First-principles data

Q: What does HSE06 + SOC give for electrons in BaCaTa2O7 in Immm?
A: The Seebeck coefficient at 300 K (doping 1e+18 per cm³) is -496 μV/K, the Seebeck coefficient at 300 K (doping 1e+19 per cm³) is -298 μV/K, the Seebeck coefficient at 300 K (doping 1e+20 per cm³) is -117 μV/K and the Seebeck coefficient at 300 K (doping 1e+21 per cm³) is -23 μV/K.

Q: What does HSE06 + SOC give for holes in Ag3PO4 in C2/c?
A: The Seebeck coefficient at 300 K (doping 1e+18 per cm³) is 611 μV/K, the Seebeck coefficient at 300 K (doping 1e+19 per cm³) is 413 μV/K, the Seebeck coefficient at 300 K (doping 1e+20 per cm³) is 224 μV/K and the Seebeck coefficient at 300 K (doping 1e+21 per cm³) is 76 μV/K.

Task: estimate the HSE06 + SOC result for negative charge carriers (e⁻) in Sr₂Bi₃ in Pnna.
Answer: Seebeck coefficient at 300 K (doping 1e+18 per cm³) -6 μV/K, Seebeck coefficient at 300 K (doping 1e+19 per cm³) -6 μV/K, Seebeck coefficient at 300 K (doping 1e+20 per cm³) -6 μV/K and Seebeck coefficient at 300 K (doping 1e+21 per cm³) -5 μV/K

Task: estimate the r2SCAN + SOC result for negative charge carriers (e⁻) in Cs₂S₃ in Cmc2₁.
Answer: Seebeck coefficient at 300 K (doping 1e+18 per cm³) -481 μV/K, Seebeck coefficient at 300 K (doping 1e+19 per cm³) -286 μV/K, Seebeck coefficient at 300 K (doping 1e+20 per cm³) -116 μV/K and Seebeck coefficient at 300 K (doping 1e+21 per cm³) -29 μV/K

Q: What does r2SCAN + SOC give for negative charge carriers (e⁻) in Ti₃SnO₇ in P2₁/m?
A: The Seebeck coefficient at 300 K (doping 1e+18 per cm³) is -689 μV/K, the Seebeck coefficient at 300 K (doping 1e+19 per cm³) is -491 μV/K, the Seebeck coefficient at 300 K (doping 1e+20 per cm³) is -294 μV/K and the Seebeck coefficient at 300 K (doping 1e+21 per cm³) is -116 μV/K.

Task: estimate the r2SCAN + SOC result for negative charge carriers (e⁻) in MgBeTe₂ in Pmn2₁.
Answer: Seebeck coefficient at 300 K (doping 1e+18 per cm³) -381 μV/K, Seebeck coefficient at 300 K (doping 1e+19 per cm³) -195 μV/K, Seebeck coefficient at 300 K (doping 1e+20 per cm³) -86 μV/K and Seebeck coefficient at 300 K (doping 1e+21 per cm³) -30 μV/K

Task: estimate the r2SCAN + SOC result for negative charge carriers (e⁻) in HfS₂ in Fd3̄m (remark: The undoped crystal's own electrons and holes change the coefficient by 10 μV/K or more up to 10¹⁸ per cm³ at 900 K, and the second set's often at heavier doping and lower temperature too. Those values hang on the gap, and on giving electrons and holes the same relaxation time. r2SCAN usually makes a gap too narrow. HSE06 gives these bands a gap of 1.37 eV).
Answer: Seebeck coefficient at 300 K (doping 1e+18 per cm³) -420 μV/K, Seebeck coefficient at 300 K (doping 1e+19 per cm³) -229 μV/K, Seebeck coefficient at 300 K (doping 1e+20 per cm³) -80 μV/K and Seebeck coefficient at 300 K (doping 1e+21 per cm³) -25 μV/K

Task: estimate the HSE06 + SOC result for hole carriers in Rb₂LiAsO₄ in Cmc2₁ (remark: The holes are so heavy that they may hop rather than move in bands, which the calculation assumes).
Answer: Seebeck coefficient at 300 K (doping 1e+18 per cm³) 732 μV/K, Seebeck coefficient at 300 K (doping 1e+19 per cm³) 534 μV/K, Seebeck coefficient at 300 K (doping 1e+20 per cm³) 338 μV/K and Seebeck coefficient at 300 K (doping 1e+21 per cm³) 156 μV/K

Task: estimate the HSE06 + SOC result for electrons in MgGa2TeO6 in C2/c.
Answer: Seebeck coefficient at 300 K (doping 1e+18 per cm³) -533 μV/K, Seebeck coefficient at 300 K (doping 1e+19 per cm³) -336 μV/K, Seebeck coefficient at 300 K (doping 1e+20 per cm³) -150 μV/K and Seebeck coefficient at 300 K (doping 1e+21 per cm³) -37 μV/K

Task: estimate the HSE06 + SOC result for holes in B6O in R-3m.
Answer: Seebeck coefficient at 300 K (doping 1e+18 per cm³) 489 μV/K, Seebeck coefficient at 300 K (doping 1e+19 per cm³) 301 μV/K, Seebeck coefficient at 300 K (doping 1e+20 per cm³) 149 μV/K and Seebeck coefficient at 300 K (doping 1e+21 per cm³) 46 μV/K

Q: What does HSE06 + SOC give for negative charge carriers (e⁻) in Ba₃Sc₂WO₉ in P3̄m1?
A: The Seebeck coefficient at 300 K (doping 1e+18 per cm³) is -557 μV/K, the Seebeck coefficient at 300 K (doping 1e+19 per cm³) is -367 μV/K, the Seebeck coefficient at 300 K (doping 1e+20 per cm³) is -222 μV/K and the Seebeck coefficient at 300 K (doping 1e+21 per cm³) is -110 μV/K.

Q: What does r2SCAN + SOC give for holes in Bi3AsS3 in P21/m (remark: The undoped crystal's own electrons and holes change the coefficient by 10 μV/K or more up to 10¹⁹ per cm³ at 300 K, up to 10²⁰ at 600 K and up to 10²⁰ at 900 K, and the second set's often at heavier doping and lower temperature too. Those values hang on the gap, and on giving electrons and holes the same relaxation time. r2SCAN usually makes a gap too narrow. HSE06 gives these bands a gap of 0.05 eV)?
A: The Seebeck coefficient at 300 K (doping 1e+18 per cm³) is 88 μV/K, the Seebeck coefficient at 300 K (doping 1e+19 per cm³) is 199 μV/K, the Seebeck coefficient at 300 K (doping 1e+20 per cm³) is 91 μV/K and the Seebeck coefficient at 300 K (doping 1e+21 per cm³) is 35 μV/K.

Q: What does HSE06 + SOC give for electrons in Sr2Bi2O5 in Pnma?
A: The Seebeck coefficient at 300 K (doping 1e+18 per cm³) is -586 μV/K, the Seebeck coefficient at 300 K (doping 1e+19 per cm³) is -390 μV/K, the Seebeck coefficient at 300 K (doping 1e+20 per cm³) is -204 μV/K and the Seebeck coefficient at 300 K (doping 1e+21 per cm³) is -54 μV/K.

Q: What does r2SCAN + SOC give for holes in SnGe4O9 in C2?
A: The Seebeck coefficient at 300 K (doping 1e+18 per cm³) is 738 μV/K, the Seebeck coefficient at 300 K (doping 1e+19 per cm³) is 540 μV/K, the Seebeck coefficient at 300 K (doping 1e+20 per cm³) is 343 μV/K and the Seebeck coefficient at 300 K (doping 1e+21 per cm³) is 154 μV/K.

Q: What does r2SCAN + SOC give for negative charge carriers (e⁻) in YMoN₃ in Ama2 (remark: The undoped crystal's own electrons and holes change the coefficient by 10 μV/K or more up to 10¹⁸ per cm³ at 900 K, and the second set's often at heavier doping and lower temperature too. Those values hang on the gap, and on giving electrons and holes the same relaxation time. r2SCAN usually makes a gap too narrow. HSE06 gives these bands a gap of 1.98 eV)?
A: The Seebeck coefficient at 300 K (doping 1e+18 per cm³) is -544 μV/K, the Seebeck coefficient at 300 K (doping 1e+19 per cm³) is -347 μV/K, the Seebeck coefficient at 300 K (doping 1e+20 per cm³) is -157 μV/K and the Seebeck coefficient at 300 K (doping 1e+21 per cm³) is -25 μV/K.

Q: What does r2SCAN + SOC give for hole carriers in In₅SnSb₃Te in P1 (remark: The undoped crystal's own electrons and holes change the coefficient by 10 μV/K or more up to 10¹⁹ per cm³ at 300 K, up to 10¹⁹ at 600 K and up to 10²⁰ at 900 K, and the second set's often at heavier doping and lower temperature too. Those values, of which some even have their sign reversed, hang on the gap, and on giving electrons and holes the same relaxation time. r2SCAN usually makes a gap too narrow. HSE06 gives these bands a gap of 0.12 eV)?
A: The Seebeck coefficient at 300 K (doping 1e+18 per cm³) is -6 μV/K, the Seebeck coefficient at 300 K (doping 1e+19 per cm³) is 200 μV/K, the Seebeck coefficient at 300 K (doping 1e+20 per cm³) is 83 μV/K and the Seebeck coefficient at 300 K (doping 1e+21 per cm³) is 27 μV/K.

Task: estimate the HSE06 + SOC result for negative charge carriers (e⁻) in CaGa₂Se₂S₂ in Cccm.
Answer: Seebeck coefficient at 300 K (doping 1e+18 per cm³) -431 μV/K, Seebeck coefficient at 300 K (doping 1e+19 per cm³) -250 μV/K, Seebeck coefficient at 300 K (doping 1e+20 per cm³) -124 μV/K and Seebeck coefficient at 300 K (doping 1e+21 per cm³) -38 μV/K

Q: What does r2SCAN + SOC give for negative charge carriers (e⁻) in Sr₄Al₆MoO₁₆ in I4̄m2 (remark: The electrons are so heavy that they may hop rather than move in bands, which the calculation assumes)?
A: The Seebeck coefficient at 300 K (doping 1e+18 per cm³) is -693 μV/K, the Seebeck coefficient at 300 K (doping 1e+19 per cm³) is -495 μV/K, the Seebeck coefficient at 300 K (doping 1e+20 per cm³) is -298 μV/K and the Seebeck coefficient at 300 K (doping 1e+21 per cm³) is -101 μV/K.

Task: estimate the HSE06 + SOC result for negative charge carriers (e⁻) in C₁₄H₁₆N₁₄Zn in C2/m.
Answer: Seebeck coefficient at 300 K (doping 1e+18 per cm³) -583 μV/K, Seebeck coefficient at 300 K (doping 1e+19 per cm³) -386 μV/K, Seebeck coefficient at 300 K (doping 1e+20 per cm³) -196 μV/K and Seebeck coefficient at 300 K (doping 1e+21 per cm³) -48 μV/K

Q: What does r2SCAN + SOC give for negative charge carriers (e⁻) in La₃TiP₅ in P6₃/mcm (remark: The undoped crystal's own electrons and holes change the coefficient by 10 μV/K or more up to 10²¹ per cm³ at 300 K, up to 10²¹ at 600 K and up to 10²¹ at 900 K, and the second set's often at heavier doping and lower temperature too. Those values, of which some even have their sign reversed, hang on the overlap, and on giving electrons and holes the same relaxation time. r2SCAN can close a real gap. HSE06 gives these bands no gap)?
A: The Seebeck coefficient at 300 K (doping 1e+18 per cm³) is 12 μV/K, the Seebeck coefficient at 300 K (doping 1e+19 per cm³) is 12 μV/K, the Seebeck coefficient at 300 K (doping 1e+20 per cm³) is 13 μV/K and the Seebeck coefficient at 300 K (doping 1e+21 per cm³) is 17 μV/K.

Task: estimate the HSE06 + SOC result for hole carriers in SrSiN₂ in P2₁/c.
Answer: Seebeck coefficient at 300 K (doping 1e+18 per cm³) 558 μV/K, Seebeck coefficient at 300 K (doping 1e+19 per cm³) 361 μV/K, Seebeck coefficient at 300 K (doping 1e+20 per cm³) 182 μV/K and Seebeck coefficient at 300 K (doping 1e+21 per cm³) 78 μV/K

Q: What does HSE06 + SOC give for hole carriers in HfTiSe₄ in P2/m?
A: The Seebeck coefficient at 300 K (doping 1e+18 per cm³) is 353 μV/K, the Seebeck coefficient at 300 K (doping 1e+19 per cm³) is 178 μV/K, the Seebeck coefficient at 300 K (doping 1e+20 per cm³) is 77 μV/K and the Seebeck coefficient at 300 K (doping 1e+21 per cm³) is 25 μV/K.

Task: estimate the r2SCAN + SOC result for holes in pyrochlore La2Ti2O7 in Fd-3m.
Answer: Seebeck coefficient at 300 K (doping 1e+18 per cm³) 634 μV/K, Seebeck coefficient at 300 K (doping 1e+19 per cm³) 438 μV/K, Seebeck coefficient at 300 K (doping 1e+20 per cm³) 262 μV/K and Seebeck coefficient at 300 K (doping 1e+21 per cm³) 133 μV/K

Q: What does r2SCAN + SOC give for holes in Li2B10H10 in P6422 (remark: The holes are so heavy that they may hop rather than move in bands, which the calculation assumes)?
A: The Seebeck coefficient at 300 K (doping 1e+18 per cm³) is 791 μV/K, the Seebeck coefficient at 300 K (doping 1e+19 per cm³) is 593 μV/K, the Seebeck coefficient at 300 K (doping 1e+20 per cm³) is 395 μV/K and the Seebeck coefficient at 300 K (doping 1e+21 per cm³) is 204 μV/K.